Computed values

With r²SCAN, we obtain for trigonal Mo3Nb3CN5 [P3m1, #156] an average DOS within approximately ±0.4 eV of the Fermi level of 0.437 states/eV per atom.
Calculations on orthorhombic PtLaSi [Fdd2, #43] with r²SCAN yield an average DOS within approximately ±0.4 eV of the Fermi level of 0.612 states/eV per atom.
With HSE06, we obtain for a neutral Pt-site vacancy (site 3 of 3) in rhombohedral Pt4Th3 [R-3, #148] (calculated in a cell of 28 atoms) an average DOS within approximately ±0.4 eV of the Fermi level of 0.526 states/eV per atom.
Calculations on an Ag substitutional on Hf in tetragonal dihafnium silicide (Hf2Si) [I4/mcm, #140] (substitution level 1/16) with HSE12s yield an average DOS within approximately ±0.4 eV of the Fermi level of 0.451 states/eV per atom.
With PBEsol, we obtain for CsUTiTe5 [Pmma] an average DOS within approximately ±0.4 eV of the Fermi level of 0.901 states/eV per atom, a spin polarization near the Fermi level of 59.30 % and a maximum site-projected spin moment of 1.742 μB.
Calculations on D022 titanium trialuminide with BEEF-vdW yield an average DOS within approximately ±0.4 eV of the Fermi level of 0.463 states/eV per atom.
Calculations on a F substitutional on O (site 2 of 3) in monoclinic TaSrBa2O6 [P21/c, #14] (substitution level 1/24) with HSE06 yield an average DOS within approximately ±0.4 eV of the Fermi level of 0.530 states/eV per atom.
Calculations on a neutral Sc-site vacancy in monoclinic ZrHf2ScN4 [P2/m, #10] (calculated in a cell of 32 atoms) with HSE06 yield an average DOS within approximately ±0.4 eV of the Fermi level of 0.209 states/eV per atom.
With HSE06, we obtain for tetragonal Rh12PtCo2 [I4/m, #87] an average DOS within approximately ±0.4 eV of the Fermi level of 0.770 states/eV per atom, a spin polarization near the Fermi level of 5.11 %, a maximum site-projected spin moment of 2.540 μB and an excess enthalpy over a mechanical mixture of I4/m PtRh4 and I4/m CoRh4 of -6.963 meV/atom.
Calculations on a neutral Sc-site vacancy in hexagonal Al3CoSc2 [P63/mmc, #194] (calculated in a cell of 36 atoms) with r²SCAN yield an average DOS within approximately ±0.4 eV of the Fermi level of 0.620 states/eV per atom.
With r2SCAN+SOC, we obtain for a neutral Pd vacancy in ScPtPd2 [P4/mmm] (32-atom cell) an average DOS within approximately ±0.4 eV of the Fermi level of 0.605 states/eV per atom.
Calculations on a neutral Pd interstitial in Ti4PdS8 [C2/m] (26-atom cell) with rev-vdW-DF2 yield an average DOS within approximately ±0.4 eV of the Fermi level of 0.406 states/eV per atom.